{"compound": "Ti4SiN3", "space_group": "R-3m, #166", "method": "r2SCAN", "E_form [eV atom⁻¹]": -1.58}
{"compound": "tungsten vanadium silicide (WVSi2)", "space_group": "P-6m2, #187", "method": "LDA", "E_form [eV atom⁻¹]": -0.23}
{"compound": "Sr-Pd-Al compound SrPdAl3", "space_group": "I4mm, #107", "method": "LDA", "E_form [eV atom⁻¹]": -0.57}
{"compound": "hafnium titanium carbide (Hf3TiC4)", "space_group": "Cmmm, #65", "method": "HSE06", "E_form [eV atom⁻¹]": -1.00}
{"compound": "Si2GeGa", "space_group": "Cm, #8", "method": "PBEsol", "E_form [eV atom⁻¹]": 0.19}
{"compound": "Au2SrBa3O4Br2", "space_group": "Cm, #8", "method": "r2SCAN", "E_form [eV atom⁻¹]": -2.24}
{"compound": "Zr-Ti-Pd compound ZrTiPd", "space_group": "P4/nmm, #129", "method": "r2SCAN+SOC", "E_form [eV atom⁻¹]": -0.46}
{"compound": "copper cobalt iridium sulfide (Cu2CoIrS4)", "space_group": "Pm, #6", "method": "PBEsol", "E_form [eV atom⁻¹]": -0.33}
{"compound": "Ti-Mo-Ir compound Ti3MoIr2", "space_group": "Cmmm, #65", "method": "OFR2", "E_form [eV atom⁻¹]": -0.78}
{"compound": "Nb-Ta-Mo compound Nb2TaMo", "space_group": "Pmmm, #47", "method": "HSE06", "remark": "doubtful: it includes the strain energy of another functional's geometry", "E_form [eV atom⁻¹]": -0.07}
{"compound": "scandium tantalum carbide (Sc2TaC2)", "space_group": "C2/c, #15", "method": "PBEsol", "E_form [eV atom⁻¹]": -0.66}
{"compound": "Sr-Cd-Au compound Sr2CdAu", "space_group": "Amm2, #38", "method": "r2SCAN", "E_form [eV atom⁻¹]": -0.55}
{"compound": "cesium gallium selenide (CsGaSe2)", "space_group": "C2/c, #15", "method": "HSE06", "E_form [eV atom⁻¹]": -1.12}
{"compound": "CsBeAs", "space_group": "P63/mmc", "method": "HSE06", "remark": "doubtful: it includes the strain energy of another functional's geometry", "E_form [eV atom⁻¹]": -0.39}
{"compound": "Al2B2NAs3", "space_group": "Cm", "method": "r2SCAN", "E_form [eV atom⁻¹]": -0.18}
{"compound": "Zr-Mn-Au compound ZrMnAu4", "space_group": "C2/m, #12", "method": "optPBE-vdW", "E_form [eV atom⁻¹]": -0.36}
{"compound": "Ir4In4AlB", "space_group": "C2/m", "method": "SCAN", "remark": "doubtful: it includes the strain energy of another functional's geometry", "E_form [eV atom⁻¹]": -0.38}
{"compound": "Au-Cu compound Au5Cu", "space_group": "P-62m, #189", "method": "HSE06", "remark": "doubtful: it includes the strain energy of another functional's geometry", "E_form [eV atom⁻¹]": -0.01}
{"compound": "potassium rubidium zinc selenide (KRbZnSe2)", "space_group": "Ima2, #46", "method": "MACE-MPA-0+D3(BJ) (machine-learned potential)", "E_form [eV atom⁻¹]": -1.07}
{"compound": "Cu2CaSiS4", "space_group": "I-42m, #121", "method": "HSE06", "E_form [eV atom⁻¹]": -1.01}
{"compound": "Mg-Sn compound MgSn", "space_group": "Pm-3m, #221", "method": "r2SCAN", "E_form [eV atom⁻¹]": -0.03}
{"compound": "potassium copper arsenide (K2CuAs)", "space_group": "Cmcm, #63", "method": "optB88-vdW", "E_form [eV atom⁻¹]": -0.45}
{"compound": "potassium thallium tantalum selenide (K2TlTaSe4)", "space_group": "I-42m, #121", "method": "rev-vdW-DF2", "E_form [eV atom⁻¹]": -0.97}
{"compound": "strontium gold arsenide (Sr2AuAs)", "space_group": "R3m, #160", "method": "r2SCAN", "E_form [eV atom⁻¹]": -1.04}
{"compound": "WTeO6", "space_group": "R-3, #148", "method": "RPA@r2SCAN", "E_form [eV atom⁻¹]": -1.53}
{"compound": "Sb3AlN3P", "space_group": "P3m1, #156", "method": "LDA", "remark": "doubtful: it includes the strain energy of another functional's geometry", "E_form [eV atom⁻¹]": 0.25}
{"compound": "lanthanum germanide (LaGe2)", "space_group": "R-3m, #166", "method": "PBEsol", "E_form [eV atom⁻¹]": -0.60}
{"compound": "Sc2O2Se", "space_group": "P-3m1", "method": "r2SCAN", "E_form [eV atom⁻¹]": -3.24}
{"compound": "Zr-Ni-Cu compound ZrNiCu4", "space_group": "F-43m, #216", "method": "r2SCAN+rVV10", "E_form [eV atom⁻¹]": -0.16}
{"compound": "In5PBi2Sb2", "space_group": "R3m, #160", "method": "r2SCAN+rVV10+SOC", "remark": "doubtful: it includes the strain energy of another functional's geometry", "E_form [eV atom⁻¹]": -0.11}
{"compound": "palladium gallium germanide (Pd2Ga2Ge)", "space_group": "P-3m1, #164", "method": "PBEsol", "E_form [eV atom⁻¹]": -0.44}
{"compound": "BaSrMgTeO6", "space_group": "Cm", "method": "PBEsol", "E_form [eV atom⁻¹]": -2.38}